First-principles data

Compound, Space group, Theory, Result
AuBa₂Sn₂Zn, #187, r2SCAN, Au–Sn nearest-neighbor distance 2.71 angstrom; Zn–Sn nearest-neighbor distance 2.71 angstrom; Ba–Sn nearest-neighbor distance 3.67 angstrom
KPd2Te3, R-3m, r2SCAN+rVV10, Pd–Te nearest-neighbor distance 2.62 angstrom; K–Pd nearest-neighbor distance 3.32 angstrom